Simulation summary

Calculations on a neutral Pd vacancy (site 3 of 4) in Ca2Pd9Bi [P4/mmm] (24-atom cell, from the pure elements) with r2SCAN yield a defect formation energy of 1.22 eV. With MACE-MPA-0 (machine-learned potential), we obtain for neutral B at an interstitial site in CrPd4Au4 [No. 139] (pure-element reservoirs, 27-atom supercell) (remark: not the ground state) a defect formation energy of -0.18 eV. With r2SCAN, we obtain for a neutral Sc-site vacancy (next to 6 Hf and 6 Sc) in Sc7Hf2 [No. 162] (27-atom cell, Sc-rich growth conditions) a defect formation energy of 2.46 eV. With r2SCAN, we obtain for a neutral Fe vacancy in Zr4FeCu3 [P4/mmm] (32-atom cell, from the pure elements) a defect formation energy of 0.96 eV. With r2SCAN+D3(BJ), we obtain for a neutral S-site vacancy (site 2 of 2) in ZrSSe [No. 31] (pure-element reservoirs, 24-atom supercell) a defect formation energy of 4.19 eV. Calculations on a neutral Pb antisite on the Se site (site 2 of 3) in Na2PbGeSe4 [No. 8] (pure-element reservoirs, 32-atom supercell) with r2SCAN yield a defect formation energy of 2.52 eV. Calculations on a neutral Mg-site vacancy in MgGa3 [No. 221] (32-atom cell, Ga-rich growth conditions) with r2SCAN-L (remark: doubtful: it includes the strain energy of another functional's geometry) yield a defect formation energy of 0.09 eV. With SevenNet-l3i5 (machine-learned potential), we obtain for a neutral Cu antisite on the Al site in Nb2Cu3Al [No. 194] (pure-element reservoirs, 36-atom supercell) a defect formation energy of 1.14 eV. With r2SCAN+D3(BJ), we obtain for a neutral W-site vacancy in ordered W0.5Mo0.5S0.5Se1.5 [No. 11] (pure-element reservoirs, 24-atom supercell) a defect formation energy of 5.03 eV. Calculations on a neutral Fe-site vacancy in cryolite-type Na3FeF6 (pure-element reservoirs, 40-atom supercell) with r2SCAN+rVV10 (remark: doubtful: it includes the strain energy of another functional's geometry) yield a defect formation energy of 11.88 eV. With MACE-MPA-0 (machine-learned potential), we obtain for a neutral Sc self-interstitial in NaScPb2O6 [No. 146] (pure-element reservoirs, 30-atom supercell) a defect formation energy of -6.50 eV. With PET-OMat-S (machine-learned potential), we obtain for a neutral Mo vacancy (next to 10 Mo and 4 Ta) in TaMo2 [P4/mmm] (24-atom cell, Ta-rich) a defect formation energy of 3.15 eV.